Simulation summary

La4O (R-3m) | DFT-PBEsol | density of states within about 0.4 eV of the Fermi level: 1.075 states/eV per atom
HfNbWC3 (P3m1) | r²SCAN+D3(BJ)-ATM | density of states within about 0.4 eV of the Fermi level: 0.330 states/eV per atom